r²SCAN+rVV10//rev-vdW-DF2 predicts that CH2CHC adsorbed on Ir(111) (remark: the same calculation in rev-vdW-DF2 missed its lab check) has a formation energy (against CH4(g) and H2(g)) of 2.48 eV.
a collision-limit estimate on r²SCAN-D4//PBE0-D3(BJ) gives the gas-phase reaction BCl3(NH2Me) → BCl3 + MeNH2 (remark: not checked against measurements) a log10 of an upper bound on the high-pressure rate constant in s⁻¹ (200 °C) of 5.0, a log10 of an upper bound on the high-pressure rate constant in s⁻¹ (300 °C) of 7.3 and a log10 of an upper bound on the high-pressure rate constant in s⁻¹ (400 °C) of 8.9.
rev-vdW-DF2 predicts that an adlayer of CH3O on Si-terminated IrSi(011) (axes b < a < c) (1.57 nm² surface supercell) (remark: the surface itself rearranges) has a work function (10.2 per nm²) of 3.16 eV and a mean Bader charge per adsorbate (10.2 per nm²) of -0.77 e.
r²SCAN+rVV10 gives a gain peak (mostly the O-H stretch of hydrogen-bonded OH bonded to two Al and Hf; the lower in wavenumber of 2 such) in the infrared difference spectrum (after less before, reacting groups only, field normal to the surface, 20 cm-1 line width) of the step O-H* + HfI4 → O-HfI3* + HI on surface-hydroxylated α-Al2O3(0001) with bridge-bonded OH at an areal density of 15.3 nm⁻² (1.4 nm² supercell) (remark: such values missed their lab check in r2SCAN+rVV10; the product may have lower forms) a harmonic wavenumber of 3362 cm-1.
DFT-HSE06 gives B_i in 4H-SiC (4H polytype, charge 0, spin 1/2, about Cs symmetry, nucleus: C with 4 Si at 1.86 to 1.89 Å, 2.81 Å from the atom with the most spin, mean of 2 alike) (remark: this charge is never the stable one) an isotropic ¹³C hyperfine coupling a of 18.1 MHz, an axial ¹³C hyperfine coupling b (A∥ = a + 2b) of 1.70 MHz, a net spin on the atom (in its Voronoi cell) of 0.018 electrons, a net s spin on the atom (in its PAW sphere) of 0.003 electrons and a net p spin on the atom (in its PAW sphere) of 0.007 electrons.
B2GP-PLYP-D3(BJ)//ωB97X-D3(BJ) predicts that the gas-phase dissociative electron attachment e⁻ + SiH(CF3) → SiH⁻ + CF3 (remark: not checked against measurements) has a thermochemical threshold energy at 0 K of 1.79 eV.
rev-vdW-DF2 gives the band of the bend of OH bonded to two Hf (the 3rd highest in wavenumber of 5 such; 4 modes per cell) at the reacting site after the step O-H* + HfCl4 → O-HfCl3* + HCl on hydroxyl-covered monoclinic HfO2(001) with 7.6 bridged OH groups per nm² (1.1 nm² supercell) (remark: not checked against measurements; the product may have lower forms) an infrared intensity (per cell, field normal to the surface) of 21 km/mol.
optB88-vdW//r²SCAN+rVV10 gives the reaction C2H3O2* → C2H3O* + O* at a full inhibitor layer of acetic acid (bound by AcOH → C2H3O2* + ½ H2; 5.6 per nm²) on TiN(100) (clean surface) (1.78 nm² surface unit cell) (remark: r2SCAN+rVV10 missed its lab check on layers' densities and losses; the products may lie far above their lowest places) a reaction energy (to the adsorbed products) of 1.93 eV.
scalar-relativistic PBE0 predicts that the Ti–Ni pair (neutral atoms, isolated) (pair energy minus the sum of the isolated-atom energies, lowest state found) (remark: not checked against measurements) has an interaction energy (0.5 Å apart) of 1084.2 eV, an interaction energy (0.6 Å apart) of 549.7 eV, an interaction energy (0.7 Å apart) of 297.8 eV, an interaction energy (0.8 Å apart) of 171.4 eV, an interaction energy (0.9 Å apart) of 101.9 eV and an interaction energy (1 Å apart) of 60.36 eV.
dielectric-dependent range-separated hybrid r²SCAN predicts that Au on Se's site in free-standing monolayer 2H-MoSe2 has a most stable charge with Fermi level in mid gap of 0.00 e, a highest stable charge of 1 e and a lowest stable charge of -1 e.
transition-state theory on rev-vdW-DF2//r²SCAN+rVV10 (no better than guessing on published processes) predicts that the initial uptake of tricarbonyl(2,3-dimethylbutadiene)ruthenium after the inhibitor acetic acid (100 Pa; a full layer wherever it stays) on TiN(100) (bare) vs. a-Si3N4 (NH2: 4.3 nm⁻², NH: 4.3 nm⁻²) (10 Pa precursor partial pressure) (remark: this method missed its lab check on sticking probabilities; first steps on ideal surfaces, not a film's selectivity; one patch of a glass that a learned potential made; the slab has a lower form; this approach missed its lab check on selectivity; uptake on Si3N4 may be too low; uptake on TiN(100) may be too low) has a log10 of the uptake rate on TiN(100) over that on Si3N4 (150 °C) of -24.3, a log10 of the uptake rate on TiN(100) over that on Si3N4 (250 °C) of -19.5 and a log10 of the uptake rate on TiN(100) over that on Si3N4 (350 °C) of -15.3.
rev-vdW-DF2//r²SCAN+rVV10 predicts that the reaction La(NMe2)3* → La vacancy + La(NMe2)3(g) at a top La atom (originally bonded to 9 F) on (0001) facet of LaF3 (surface unit cell of 1.33 nm²) (remark: not checked against measurements; a state may be metastable) has a desorption energy of the etch product of 4.17 eV.
harmonic transition-state theory on RPBE//rev-vdW-DF2 gives BH2OC(CH3)(CHC(CH3)(O))* → acac* + BH2* on Ru(10-15) (acac: acetylacetonate) a log10 of the forward rate constant in s⁻¹ (200 °C) of 8.5, a log10 of the forward rate constant in s⁻¹ (300 °C) of 9.5, a log10 of the forward rate constant in s⁻¹ (400 °C) of 10.1, a log10 of the backward rate constant in s⁻¹ (300 °C, per site at unit coverages) of 2.7 and a log10 of the reaction probability per collision from the gas (300 °C) of -0.1.
CCSD(T)//ωB97X-D3(BJ) gives the reaction MnCl(CO)(g) + e⁻ → Mn(CO)⁺(g) + Cl(g) + 2e⁻ (remark: not checked against measurements; spin-contaminated) a thermochemical threshold energy at 0 K of 10.77 eV.
DFT-PBEsol predicts that perovskite SrTiO3 with 1 Hf for Ti in 4 formula units ((110) film clamped to the lattice of SrRuO3, space group P1, pseudocubic axes a ≤ b, single domain at 0 K and fixed strain) (remark: the same calculation in r2SCAN+rVV10 missed its lab check; a very soft mode makes the permittivity uncertain normal to the film; for one orientation of the dopants; the cell is polar, so this may be a frozen ferroelectric's response; omits the quantum motion that keeps real SrTiO3 non-polar) has a lowest principal static permittivity of 71.2, a middle principal static permittivity of 81.8 and a highest principal static permittivity of 125.
DFT-r2SCAN predicts that the coincidence interface of RuAl(110) with Ti-terminated TiN(111) (coincidence-site match of 13:21 surface cells, θ = 11.3°, TiN strain 1.7%, -1.2%) (remark: an idealized interface) has a shortest Al-N distance across the interface of 3.57 Å, a shortest Al-Ti distance across the interface of 2.63 Å, a shortest Ru-N distance across the interface of 3.34 Å and a shortest Ru-Ti distance across the interface of 2.37 Å.
DFT-r2SCAN gives an O atom (bonded to 2 In and 1 Ga; 3.16 Å from the defect) (the lower in coupling of 2 such) at interstitial H (charge +1; as a hydroxyl; nearest metals In at 2.7 Å, In at 2.8 Å, In at 2.9 Å, In at 2.9 Å and In at 3.0 Å) in amorphous multicomponent oxide with In, Ga and Zn cations in a mole ratio of 2:3:1 (remark: such values missed their lab check; a learned potential made the glass) a quadrupole coupling C_Q of ¹⁷O of 5.41 MHz and a field-gradient asymmetry η of 0.35.
rev-vdW-DF2 gives MgCp2 adsorbed on bare Pt(111) (undissociated, 0.94 molecules/nm²) (remark: the same calculation in r2SCAN+rVV10 missed its lab check; partly dissociated, with a bond stretched by over 18%) an adsorption energy (negative if bound) of -2.24 eV.
rev-vdW-DF2 predicts that Nb in place of one Ti atom 1.0 Å below the Si-terminated C54-TiSi2(111) surface (axes a < b < c) (remark: this method missed its lab check on pure metals; the clean surface is partly reconstructed; reference state: run without spin, though it may be magnetic) has a segregation energy (from the like site 4.7 Å deep, negative if this site is favored) of 0.16 eV.
G0W0 from r²SCAN + r²SCAN relaxation energies gives Ag on In's site in ZnInGaO4 (space group R3m) (remark: less sure for a partly filled d or f shell; a charge may not be stable; the host's gap may be too narrow; a doubtful quasiparticle; not converged with the cell's size; not checked against measurements) a transition level above valence band (-1/-2) of 3.08 eV.
ωB97M-V/SMD//B3LYP-D4 with 12 explicit outer waters gives the aqueous complexation reaction [TiF(H2O)5]³⁺ + F⁻ = [TiF2(H2O)4]²⁺ + H2O (remark: this method missed its lab check; the method's mean absolute error on like measurements is 1.8 log units) a log10 of the binding constant at 25 °C of 10.8 and a standard Gibbs energy of reaction at 25 °C of -61.9 kJ/mol.
HSE06 (partly with r²SCAN force constants) + T-matrix and Boltzmann transport predicts that H_N in cubic BN (defect charge -2, off-center H resembling an interstitial next to a vacancy, scattering by free carriers excluded, 1e20 defects per cm³) (remark: the same calculation in r2SCAN missed its lab check on dopants that give free carriers; the defect's scattering is probably a little low; from a small supercell, whose images affect the defect strongly) has a mean phonon-defect scattering rate from the force-constant change alone (3 THz) of 0.53 ns⁻¹, a mean phonon-defect scattering rate from the force-constant change alone (4 THz) of 2.1 ns⁻¹, a mean phonon-defect scattering rate from the force-constant change alone (6 THz) of 180 ns⁻¹, a mean phonon-defect scattering rate from the force-constant change alone (8 THz) of 45 ns⁻¹, a mean phonon-defect scattering rate from the force-constant change alone (12 THz) of 160 ns⁻¹ and a mean phonon-defect scattering rate from the force-constant change alone (16 THz) of 150 ns⁻¹.
harmonic transition-state theory on rev-vdW-DF2 predicts that the reaction RhCp(CO)* → Rh(Cp)* + CO* on Rh(211) (remark: this method missed its lab check on barriers) has a log10 of the forward rate constant in s⁻¹ (200 °C) of 9.3, a log10 of the forward rate constant in s⁻¹ (300 °C) of 9.9, a log10 of the forward rate constant in s⁻¹ (400 °C) of 10.4 and a log10 of the backward rate constant in s⁻¹ (300 °C, per site at unit coverages) of 8.4.
DFT (LDA) gives calcium- and titanium-codoped wurtzite GaN, with 8.33% and 8.33% of cation sites occupied, respectively ((0001) film, εxx = εyy = +2%, single SQS cell (Ga40Ca4Ti4N48)) (remark: not checked against measurements) a lattice constant a of 3.276 Å and a lattice constant c of 5.087 Å.
DFT-r2SCAN predicts that the interfacial carbon interstitial in coincidence-matched RuAl(110)/Ti(0001) (solute coverage 1 atom per 1.26 nm², 10:18 coincidence cell, 5.3° rotation, Ti strained -2.2% and -4.2%) (remark: this method missed its lab check; an idealized interface, with no sites tried inside the Ti; a lower, rearranged form isn't counted; the conductor would break within itself first) has a Rice-Wang change in the work of separation per solute atom (negative if embrittling) (solute on the RuAl fracture surface) of 0.54 eV and a change in the work of separation per area (solute on the RuAl fracture surface) of 0.07 J/m².
DFT-HSE06 gives interstitial O in amorphous In-Ga oxide (In:Ga = 2:1) (at a site where it rests at charge 0 as a peroxide ion, with O bonded to Ga at 2.07 Å, In at 2.31 Å, In at 2.55 Å, and O bonded to In at 2.14 Å, In at 2.19 Å, Fermi level at the conduction band minimum, against ½O2) (remark: a learned potential made the glass; not checked against measurements, and a related check on crystals missed; one site in one model) a formation energy (charge 0) of 0.91 eV and a formation energy (charge -2) of -0.44 eV.
PBEsol + Boltzmann transport with a constant mean free path gives LaPd3S4 (space group No. 223) (structure optimized with r2SCAN) (remark: the same calculation in r2SCAN missed its lab check; the mean Hall coefficient's sign depends on the scattering that is assumed) an ordinary weak-field Hall coefficient at 295 K (negative if electron-like) of 1.81 ×10⁻¹⁰ m³/C.
RPBE//rev-vdW-DF2 gives the reaction Al(C2H5)3* + CuCl* → Al(C2H5)3Cl* + Cu* on the Al-terminated θ-CuAl2(001) surface (remark: this method puts whole depositions too far uphill; the surface itself rearranges) a reaction energy (each species adsorbed separately) of -0.02 eV.
ωB97M-V//ωB97X-D3(BJ) predicts that the gas-phase dissociative electron attachment e⁻ + Ta(NtBu)Br → Ta(NtBu)⁻ + Br (remark: not checked against measurements; a ground state's spin is unsure; spin-contaminated) has a thermochemical threshold energy at 0 K of 3.38 eV.
RPBE + transition-state theory with r²SCAN vibrations gives paired Hf and Si vacancies in HfSi (space group No. 62) (remark: the same calculation in r2SCAN missed its lab check on diffusion in compounds; a lower path may exist) a log10 of the defect's own diffusion coefficient in cm²/s at 300 °C (along a) of -19.3.
r²SCAN with semicore states predicts that a Ga atom (bonded to 5 O at 1.89 to 2.05 Å) in amorphous multicomponent oxide with In, Ga and Zn cations in a mole ratio of 1:3:6 (pristine structure from quench run 1) (remark: such values missed their lab check; a learned potential made the glass) has a quadrupole coupling C_Q of ⁷¹Ga of 9.5 MHz.
transition-state theory on optB88-vdW//r²SCAN+rVV10 gives the reaction Hf(OtBu)4 → C16H35HfO4* + H* (by C-H scission; Hf(OtBu)4 = tetrakis(tert-butoxo)hafnium) on bare (110) face of tungsten (1.48 nm² slab cell, gas phase at 10 Pa) (remark: r2SCAN+rVV10 missed its lab check on sticking probabilities) a Arrhenius activation energy of the reaction from the adsorbed state (250 °C) of 0.41 eV, a log10 of the rate constant of the reaction from the adsorbed state in s⁻¹ (250 °C) of 9.3, a log10 of the reverse rate constant in s⁻¹ (250 °C) of 4.5 and a log10 of the reaction probability per collision (250 °C) of 0.0.